Simulation summary

We ran optB88-vdW//rev-vdW-DF2 on the reaction RuO(dmbd)* → Ru(dmbd)* + O* on Ru(10-11) (dmbd: 2,3-dimethylbutadiene) (remark: the same calculation in rev-vdW-DF2 missed its lab check; the barrier may be far too high, as the path may not begin at the reactant's lowest pose) and found that its forward barrier E$_a$,fwd, referenced to the adsorbed reactant is 0.26 eV.

We ran RPBE-D3//r2SCAN+rVV10 on trisilylamine adsorbed on α-cristobalite SiO2(101) with 4.9 single silanols per nm² (adsorbed as the whole molecule, 0.61 per square nanometre) (remark: the same calculation in r2SCAN+rVV10 missed its lab check) and found that its binding energy to the surface (negative if bound) is -0.43 eV.

We ran PBEsol (partly with r2SCAN force constants) + T-matrix and Boltzmann transport on Mo on Ga's site in wurtzite GaN (P63mc) (charge +1, 2 unpaired electrons, no free-carrier scattering, 1e20 defects/cm³, averaged over directions) (remark: the same calculation in r2SCAN missed its lab check on dopants that give free carriers; leaves out scattering by the defect's spin or reorientation; from a small supercell, whose images affect the defect strongly) and found that its lattice thermal conductivity at 300 K with defect scattering from the mass difference only is 190 W m-1 K-1.

When an O atom (bonded to 2 In, 1 Ga and 1 Zn; 3.63 Å from the defect) at interstitial H (charge -1; as a hydroxyl; nearest metals Ga at 2.4 Å, Zn at 2.6 Å, Ga at 2.6 Å, In at 2.7 Å and In at 2.9 Å) in a-InGaZnO$_4$ model prepared by cooling at 3 K/ps is calculated with HSE06 on r2SCAN geometries (remark: such values missed their lab check; a learned potential made the glass; metals trap two of the electrons, and in HSE06 such forms are almost never as stable as charge +1; includes a lasting rearrangement of the glass), the electric quadrupole coupling constant C_Q of the O-17 nucleus is -2.82 MHz.

When solid Zn(C14H28N3OS)2 (C14H28N3OS has SMILES CC(C)N(C(=O)N=C([S-])N(C(C)C)C(C)C)C(C)C) (molecular solid, space group P21, 2 formula units in the primitive cell) is calculated with r2SCAN+rVV10//rev-vdW-DF2 (remark: the same calculation in rev-vdW-DF2 missed its lab check on differences between like compounds; melting and decomposition are ignored; a very soft mode may overstate the entropy and pressure), the base-10 logarithm of the vapor pressure in Pa at 25 °C is -11.9, the base-10 logarithm of the vapor pressure in Pa at 200 °C is 0.0, the base-10 logarithm of the vapor pressure in Pa at 250 °C is 1.9, the base-10 logarithm of the vapor pressure in Pa at 300 °C is 3.4 and the T$_{sub}$(P$_{vap}$ = 1 Torr) is 531 K.

We ran ωB97X-D3(BJ) on gaseous InCl2(OMe) (name: dichloro(methoxo)indium) and found that its charge on the In atom from Hirshfeld population analysis (HPA) is 0.73 e, its lowest net atomic charge on Cl from Hirshfeld population analysis is -0.24 e, its most positive Cl net atomic charge by Hirshfeld partitioning is -0.23 e and its q$_{Hirshfeld}$(OMe) is -0.26 e.

We ran r2SCAN-D4//ωB97X-D3(BJ) on the gas-phase dissociation BiMe2 → BiMe + CH3 (remark: not checked against measurements) and found that its bond dissociation energy D_0 is 1.61 eV.

When the Ga-Sn pair (Ga$_\text{Si}$–Sn$_\text{Si}$) in Si (charge 0, spin 1/2, about C3v symmetry, nucleus: Si with 4 Si at 2.35 to 2.36 Å, 3.87 Å from the atom with the most spin, mean of 3 alike) is calculated with r2SCAN on HSE06 geometries (remark: probably depends on the cell's size; the isotropic part lacks core polarization), the ²⁹Si isotropic hf coupling (A$_{xx}$ + A$_{yy}$ + A$_{zz}$)/3 is -8.39 MHz and the ²⁹Si anisotropic HFCC A$_{aniso}$ (A∥ = A$_{iso}$ + 2A_aniso) is -3.74 MHz.

We ran PBEsol + Boltzmann transport with a constant mean free path on TiCu2P (I41/amd) (r2SCAN structure) (remark: the same calculation in r2SCAN missed its lab check; the mean Hall coefficient's sign depends on the scattering that is assumed) and found that its ordinary R$_H$ (B ∥ a, B → 0, 295 K) is -0.007 ×10⁻¹⁰ m³/C, its initial slope dρ_H/dB of the ordinary Hall resistivity at 295 K for B ∥ c (negative if electron-like) is -4.06 ×10⁻¹⁰ m³/C and its directionally averaged low-field Hall coefficient R$_0$ at T = 295 K is -1.36 ×10⁻¹⁰ m³/C.

We ran r2SCAN with HSE06 band edges on Ni on Ti's site in tetragonal BaTiO3 (P4mm) (remark: the perfect host is probably unstable at 0 K; such peaks were too low in GaN; this method missed its lab check on levels) and found that its peak photon energy emitted if electron capture by the 0 charge state is radiative is 1.11 eV.

We ran rev-vdW-DF2//r2SCAN+rVV10 on the etch reaction YF3(s) + 3 HNMe2(g) → Y(NMe2)3(g) + 3 HF(g) of YF$_3$ in its bulk form (Pnma) (remark: only r2SCAN+rVV10 has a lab check's verdict) and found that its overall energy of reaction per atom etched is 8.36 eV.

When the reaction BH3* → BH2* + H* on Mo(110) precovered with 5.3 Cl per nm² (1.12 nm² cell) is calculated with harmonic transition-state theory on RPBE//rev-vdW-DF2 (remark: the layer rearranges into a higher form than its reference, and a lower one may exist), the log10 of the reverse rate coefficient in s⁻¹ per surface site at 300 °C, for unit coverages of the reacting species is 9.0.

We ran PBE0-D3(BJ)//ωB97X-D3(BJ) on the electron-induced dipolar dissociation of gaseous MoCl$_5$(NCO) into MoCl$_5$⁺ and NCO⁻ (remark: not checked against measurements) and found that its 0 K thermochemical limit for the reaction is 7.42 eV.

We ran HSE06 (partly with r2SCAN force constants) + T-matrix and Boltzmann transport on Y on Si's site in 4H-SiC (P63mc) (4H polytype, quasi-cubic (k) Si site, charge -1, no free-carrier scattering, 1e20 defects/cm³, averaged over directions) (remark: the same calculation in r2SCAN missed its lab check on dopants that give free carriers; from a small supercell, whose images affect the defect strongly) and found that its lattice thermal conductivity at 300 K with defect scattering from the mass difference only is 212 W m-1 K-1.

We ran r2SCAN+rVV10 on the reaction Si-CH3 + HF → Si-F + CH4 of one molecule with one Si-CH3 bond in amorphous carbon-doped silicon oxide (SiCOH) with a methyl/Si molar ratio of one third (represented by Si$_{30}$C$_{10}$O$_{55}$H$_{30}$) (TS for breaking one 1.84 Å Si-C bond singled out for low TS energy, attacked Si center bearing 3 O and 1 C, outgoing C attached to 3 H and 1 Si with its other bonds 110°, 111° and 112° from the one that breaks) (remark: the glass is a bond-switching model) and found that its Bader effective charge of the Si being attacked is 3.20 e, its atoms-in-molecules (AIM) net charge of the leaving carbon is -0.74 e, its Bader charge of the molecule-derived F is -0.79 e and its AIM charge on the hydrogen atom being transferred is 0.47 e.

We ran DFT (r2SCAN) on a stack of pseudomorphic GaP on Si(001) (interface no. 2) (remark: not checked against measurements) and found that its conduction band offset (CBM of GaP less that of Si) is 0.36 eV.

When the F-vacancy pair (F$_\text{O}$–V$_\text{O}$) in monoclinic ordered Hf$_{0.5}$Zr$_{0.5}$O$_2$ (Pc, monoclinic) (ordered alloy, ground-state structure in each charge state) is calculated with DD-r2SCAN (remark: not checked against measurements), the relaxation volume in charge state 0 is 0.0 Å3.

When a Hf atom (in Cl3Hf; bonded to 3 Cl, and to 2 O of the surface) of the adsorbed product of the step O-H* + HfCl4 → O-HfCl3* + HCl on amorphous HfO$_2$ surface at a coverage of 6.7 OH per nm² (adsorption density 0.84 nm⁻²) is calculated with PBEsol ΔSCF on r2SCAN+rVV10 geometries (remark: its lab check passed, but had no case like this; one small patch, and a learned potential made the glass; the product may have lower forms; less sure for a transition metal in a compound), the E$_B$(Hf 4f7/2) − E$_B$(substrate Hf 4f7/2) is 0.64 eV.

We ran r2SCAN+rVV10 on the reaction BH2* → BH* + H* (decomposition of an adsorbed fragment; the group's H moves to a surface Si atom that is three or more bonds from its site, and its B atom bonds to a surface Si atom that is two bonds from its site) at the two atoms of one dimer (Si-BH2 and Ge-H) on otherwise clean silicon (001)-(2×1) surface (2.36 nm² surface cell) (remark: the starting surface may have a lower form) and found that its new H-Si bond length in the product is 1.49 Å and its new B-Si bond length in the product is 2.00 Å.

When an unsupported 8-cation-layer ZrO$_2$ (011) slab cleaved from the monoclinic P21/c phase (each surface carrying 5 added H$_2$O per 38 Å²) is calculated with r2SCAN+rVV10 (remark: not checked against measurements), the mean metal–ligand bond length of surface OH species attached to 3 metal centres is 2.27 Å, the ⟨q$_{Bader}$⟩ of μ_3-OH at the surface is -0.71 e, the average Bader charge q of non-cation-bound H$_2$O at the surface is -0.01 e, the mean d(M–H$_2$O) for surface H$_2$O bonded to 1 cation is 2.26 Å and the average net charge from Bader analysis of surface H$_2$O coordinated to 1 metal center is -0.01 e.

When an In atom (neighbours O at 2.10, 2.11, 2.17, 2.24 and 2.25 Å; nearest metal In at 3.10 Å; 3.14 Å from the defect) at an O vacancy (charge +1; the missing O was bonded to 2 Ga and 1 Zn; nearest metals Ga at 1.7 Å, Zn at 2.0 Å, Ga at 2.3 Å, Zn at 3.0 Å and In at 3.1 Å) in amorphous In-Ga-Zn oxide (In:Ga:Zn = 2:1:2) is calculated with LAK on r2SCAN geometries (remark: a learned potential made the glass; it may ionize in a larger cell; this form is never the stable one in HSE06), the local s spin magnetization inside the PAW sphere is 0.003 electrons, the p spin population ρ$_p$ inside the atom's PAW sphere is 0.000 electrons and the d contribution to the atomic spin moment inside the PAW sphere is 0.000 electrons.

We ran ωB97M-V//ωB97X-D3(BJ) on gaseous NbF2Cl⁻ (anion of: chlorodifluoroniobium) (remark: a ground state's spin is unsure) and found that its ground-state spin multiplicity (2S + 1) is 4.

We ran DFT (r2SCAN) on ZrN (Fm-3m) and found that its ΔH$_f$ is -1.94 eV/atom. In experiments on it, the formation enthalpy is -1.909 eV/atom (B1).

We ran DFT (r2SCAN) on Al-terminated θ-CuAl2(001) roughened by a half-monolayer strip of its own atoms between two straight steps (terraces ~12.0 Å wide, 144 Å² lateral cell) (remark: not checked against measurements) and found that its k∥-conserving fraction of electron reflection is 0.51 and its electron interband reflection coefficient is 0.40.